Within RPBE//r2SCAN+rVV10, a full inhibitor layer of HCOOH (bound by HCOOH → CHO2* + ½ H2) on clean ruthenium (0001) surface (lateral cell area 1.57 nm², 7.6 molecules per square nanometre) (remark: r2SCAN+rVV10 missed its lab check on layers' densities and losses) is found to have a mean reaction energy per molecule of -0.34 eV and a reaction energy for returning the most weakly bound molecule to the layer of 0.49 eV.
Within r2SCAN+rVV10, a full inhibitor layer of iodoethane (bound by EtI + H* → C2H5* + HI) on amorphous Si3N4 with 4.3 NH2 and 4.3 NH per nm² (1.16 nm² cell, 5.2 molecules per nm²) (remark: this method missed its lab check on layers' densities and losses; one patch of a glass that a learned potential made; the full layer is unfavourable at 200 °C and 100 Pa; the slab has a lower form; this layer may not form) is found to have a mean reaction energy per molecule of 0.25 eV and a reaction energy for returning the most weakly bound molecule to the layer of 0.45 eV.
A full inhibitor layer of bis(dimethylamino)dimethylsilane (bound by SiMe2(NMe2)2 → SiC6H17N2* + ½ H2) on clean molybdenum (110) surface (lateral cell area 1.54 nm², 2.0 molecules per square nanometre) was studied in optB88-vdW//r2SCAN+rVV10 (remark: r2SCAN+rVV10 missed its lab check on layers' densities and losses; the full layer is bonded otherwise than a lone molecule), where its mean reaction energy per molecule equals -1.29 eV and its reaction energy for returning the most weakly bound molecule to the layer equals -0.72 eV.
Within rev-vdW-DF2//r2SCAN+rVV10, a full inhibitor layer of butanethiol (bound by BuSH → C4H9S* + ½ H2) on clean copper (111) surface (lateral cell area 1.48 nm², 6.1 molecules per square nanometre) (remark: r2SCAN+rVV10 missed its lab check on layers' densities and losses) is found to have a mean reaction energy per molecule of -1.26 eV and a reaction energy for returning the most weakly bound molecule to the layer of -1.42 eV.